First-principles data

CH$_3$C(CH)OH* → CH$_3$C(CH)O* + H* on Cu(111); r2SCAN+rVV10//rev-vdW-DF2 (remark: the same calculation in rev-vdW-DF2 missed its lab check); activation barrier from the adsorbed reactant: 0.76 eV
loss of one Cl atom from adsorbed AlH$_3$Cl to the surface, forming AlH$_3$* and Cl*, on Al-terminated Al$_3$Ta(110); r2SCAN+rVV10//rev-vdW-DF2 (remark: the same calculation in rev-vdW-DF2 missed its lab check); activation barrier from the adsorbed reactant: 0.15 eV
CCC* → C2* + C* on Ir(111); rev-vdW-DF2 (remark: this method missed its lab check); activation barrier from the adsorbed reactant: 1.05 eV
reaction Ru(dmbd)(CO)3* → Ru(dmbd)(CO)2* + CO* on Ru(10-15), dmbd: 2,3-dimethylbutadiene; optB88-vdW//rev-vdW-DF2 (remark: the same calculation in rev-vdW-DF2 missed its lab check; it probably has a faster way to split); activation barrier from the adsorbed reactant: 0.30 eV; energy of the transition state relative to the gas-phase reactant: -3.54 eV
CH$_2$CHCCH* → CHCHCCH* + H* on Mo(110); r2SCAN+rVV10//rev-vdW-DF2 (remark: the same calculation in rev-vdW-DF2 missed its lab check); activation barrier from the adsorbed reactant: 0.54 eV; energy of the transition state relative to the gas-phase reactant: -4.82 eV
Al(CH$_3$)$_3$* → Al(CH$_3$)$_2$* + CH$_3$* on acac-precovered, Al-terminated θ-CuAl$_2$(001) (1.6 acac/nm²), 1.83 nm² cell, acac: acetylacetonate; r2SCAN+rVV10//rev-vdW-DF2 (remark: the same calculation in rev-vdW-DF2 missed its lab check on clean surfaces' barriers; the surface itself rearranges); activation barrier from the adsorbed reactant: 0.29 eV
the reaction CH2CNHCH2* → CH2CNHCH* + H* on Rh(111); optB88-vdW//rev-vdW-DF2 (remark: the same calculation in rev-vdW-DF2 missed its lab check); activation barrier from the adsorbed reactant: 0.74 eV
loss of one H atom from adsorbed CH$_2$ to the surface, forming CH* and H*, on Al-terminated Al$_3$Ti(110); rev-vdW-DF2 (remark: this method missed its lab check); activation barrier from the adsorbed reactant: 0.62 eV
MoO$_2$(NH$_2$)Br$_2$* → MoO$_2$(NH)Br$_2$* + H* on the Mo/N-terminated β-Mo$_2$N(001) surface; r2SCAN+rVV10//rev-vdW-DF2 (remark: the same calculation in rev-vdW-DF2 missed its lab check); activation barrier from the adsorbed reactant: 1.80 eV
loss of one H atom from adsorbed CH$_2$C(CH$_2$)NH to the surface, forming CH$_2$C(CH$_2$)N* and H*, on Si-terminated NiSi$_2$(111); rev-vdW-DF2 (remark: this method missed its lab check); activation barrier from the adsorbed reactant: 1.35 eV
SiBr$_2$N(CH$_3$)$_2$* dissociation to N(CH$_3$)$_2$* and SiBr$_2$* on the Si termination of ZrSi$_2$(021) (c < a < b setting); optB88-vdW//rev-vdW-DF2 (remark: the same calculation in rev-vdW-DF2 missed its lab check); activation barrier from the adsorbed reactant: 0.54 eV
loss of one F atom from adsorbed PF$_3$ to the surface, forming PF$_2$* and F*, on Si-terminated Mo$_3$Si(110); optB88-vdW//rev-vdW-DF2 (remark: the same calculation in rev-vdW-DF2 missed its lab check); activation barrier from the adsorbed reactant: 0.86 eV; energy of the transition state relative to the gas-phase reactant: -0.57 eV
surface reaction CHCHCHCHCH* → CHCHCCHCH* + H* on the Si-terminated PtSi(011) surface (axes b < a < c); r2SCAN+rVV10//rev-vdW-DF2 (remark: the same calculation in rev-vdW-DF2 missed its lab check); activation barrier from the adsorbed reactant: 0.84 eV
elementary step Co(PF$_3$)* → Co* + PF$_3$* on the Al/Co-terminated CoAl(110) slab; RPBE//rev-vdW-DF2 (remark: the saddle has no imaginary mode on a rigid slab; an earlier saddle may be higher; the saddle is mainly another motion than the bond's breaking; the top lies below the separated reactants or products); activation barrier from the adsorbed reactant: -0.13 eV
SiHF(ads) → SiF(ads) + H(ads) on C54-TiSi$_2$(131) (Si/Ti termination, a < b < c); RPBE//rev-vdW-DF2; activation barrier from the adsorbed reactant: 0.40 eV
reaction Al(dmap)(CH3)* → Al(CH3)* + dmap* on Ni(111), dmap: 1-dimethylamino-2-propoxide; rev-vdW-DF2 (remark: this method missed its lab check); activation barrier from the adsorbed reactant: 0.83 eV